DFT results

Mg₂CaBa₃ in P4/mmm, neutral missing Ca atom (V_{Ca}), 24-atom simulation cell / hybrid DFT (HSE06) / density of states within about 0.4 eV of the Fermi energy 0.966 states/eV per atom
MAX-phase InZr₂N / SG4 / density of states within about 0.4 eV of the Fermi energy 0.401 states/eV per atom